DFT results

Crystal; Symmetry; System; Theory; Remark; Result
the gas-phase reaction WF6 + Si(OH)(CH3)(OSiH3)2 → W(OSi(CH3)(OSiH3)2)F5 + HF; -; "second reactant: a molecular model of a silanol beside a methyl; surface modeled: a low-k organosilicate"; ωB97M-V//ωB97X-D3(BJ); not checked against measurements; "ΔHr(T = 298 K) -20.0 kJ/mol; ΔG_rxn (100 °C, 1 bar) -8.2 kJ/mol; ΔG_rxn (200 °C, 1 bar) -4.3 kJ/mol; ΔG_rxn (300 °C, 1 bar) -0.4 kJ/mol; ΔG_rxn (400 °C, 1 bar) 3.5 kJ/mol"
SnCaLi; P6̄m2; r2SCAN-relaxed structure; HSE06 + Boltzmann transport with a constant relaxation time; the same calculation in r2SCAN missed its lab check on Hall coefficients for a constant mean free path; "ordinary low-field Hall coefficient RH for B ∥ a at 295 K (negative for electrons) 19.6 ×10⁻¹⁰ m³/C; ordinary Hall coefficient R0 in the low-field limit (T = 295 K, H ∥ c, negative for electrons) 15.4 ×10⁻¹⁰ m³/C; low-field ordinary Hall constant at 295 K, averaged over field directions (positive if hole-like) 18.2 ×10⁻¹⁰ m³/C"
gas-phase reaction Al(CH3)3 + cyclo[NHSiH2NHSiH2] → Al(cyclo[NSiH2NHSiH2])(CH3)2 + CH4; -; "second reactant: a molecular model of a silazane ring of two Si; surface modeled: silicon nitride"; transition-state theory with Eckart tunneling on CCSD(T)//ωB97X-D3(BJ); "not checked against measurements; a structure keeps a stray imaginary mode"; "log10(k∞/cm³ molecule⁻¹ s⁻¹) at 100 °C -16.0; log10(k∞/cm³ molecule⁻¹ s⁻¹) at 200 °C -15.8; log10(k∞/cm³ molecule⁻¹ s⁻¹) at 300 °C -15.6; log10(k∞/cm³ molecule⁻¹ s⁻¹) at 400 °C -15.4"
CH₃CH₂CH₂(ads) on Al₃Ta(110) with Al termination; -; -; rev-vdW-DF2; -; "shortest C-Al distance (adsorbate C, surface Al) 2.03 Å; d(C–C) in the adsorbate 1.53 Å"
monoclinic HfO2; P21/c; interstitial F next to interstitial H, charge +1, spin 1/2, about C1 symmetry, nucleus: Hf with 7 O at 2.07 to 2.20 Å, 2.17 Å from the atom with the most spin; HSE06; -; "site spin magnetisation (Voronoi-cell integration) -0.016 electrons; l = 0 projected spin population in the atom's PAW sphere -0.001 electrons; integrated p spin density inside the atomic PAW sphere -0.001 electrons; integrated d spin density inside the atomic PAW sphere -0.015 electrons"
polar orthorhombic (Pca21) ZrO2 with Mg on 6.25% of the cation sites and compensating vacancies on 3.12% of the O sites; -; (001) film at 0% biaxial strain, one quasi-random Zr30Mg2O62 cell; HSE06 on r2SCAN+rVV10 geometries; "not checked against measurements; the polar phase is strongly distorted"; calculated band gap (counting any defect levels) 5.39 eV
*C₂H₄ → *CH₂CH + *H on the Co/Si-terminated CoSi(100) facet; -; -; r2SCAN+rVV10//rev-vdW-DF2; "the same calculation in rev-vdW-DF2 missed its lab check; the slab's lower magnetic state isn't used"; "transition-state energy relative to the adsorbed reactant 1.05 eV; transition-state energy relative to the gas-phase reactant -0.42 eV"
glassy Ga₂O₃; -; O atom (bonded to 3 Ga at 1.84 to 1.99 Å), defect-free, melt-quenched sample 3; HSE06 on r2SCAN geometries; "such values missed their lab check; a learned potential made the glass"; oxygen-17 quadrupolar coupling C_Q 4.86 MHz
bare (0001)-oriented cobalt surface; -; "C atom (in C5MoO5; bonded to O and Mo, and to Co of the surface) of reacted Mo(CO)6 (split into C5MoO5 (on Co) and CO (on Co)), θ = 1.19 nm⁻²"; PBEsol ΔSCF on r2SCAN+rVV10 geometries; "not checked against measurements; other products may be lower"; chemical shift ΔEb of the C 1s photoelectron line after adding the work function of the surface without adsorbates, taking C attached to O and Mo in gas-phase Mo hexacarbonyl as zero -2.63 eV
OH-terminated amorphous SiO₂ (4.1 OH nm⁻²); -; "tetrakis(dimethylamido)zirconium adsorbed on a full inhibitor layer of acetic acid (bound by AcOH + OH* → C2H3O2* + H2O; 3.4 per nm²), 1.45 nm² surface unit cell, gas-phase pressure of 10 Pa"; transition-state theory on ωB97M-V//r2SCAN+rVV10; "not checked against measurements; one patch of a glass that a learned potential made; the slab has a lower form; with estimated vibrations"; log10 θeq of the intact molecule at 250 °C, neglecting reactions -7.8
a-InGaZnO (In:Ga:Zn = 1:3:6); -; "Zn atom (neighbours O at 1.94, 1.97, 1.99 and 2.02 Å; nearest metal Ga at 2.86 Å; 2.21 Å from the defect) at interstitial H (charge +1; as a hydroxyl; nearest metals Zn at 2.2 Å, Zn at 2.4 Å, Zn at 2.4 Å, Ga at 2.6 Å and Zn at 2.8 Å)"; r2SCAN; "such values missed their lab check; a learned potential made the glass; includes a lasting rearrangement of the glass"; "QCC C_Q for Zn-67 16.0 MHz; ηQ 0.76"
*CH₃OH → *CH₃O + *H over Ru(101̄5); -; -; optB88-vdW//rev-vdW-DF2; not checked against measurements; reaction energy E_rxn, non-interacting separate adsorbates -0.83 eV